First-principles data

When a (101)-oriented CaIn surface in I4/mmm, tetragonal (outermost layer 2 In, subsurface Ca) is calculated with r²SCAN, the outward displacement of the outermost In atoms relative to the slab centre is -0.25 Å.
We ran r²SCAN on a (10-10)-oriented TiTa2AlC2 surface in P6_3/mmc, hexagonal (outermost layer 0.5 Al (out of TiAl), subsurface Ta (out of TaC), C (out of TaC), TiAl0.5 (out of TiAl) and TaC) and found that its outward displacement of the outermost Al atoms relative to the slab centre is -0.31 Å.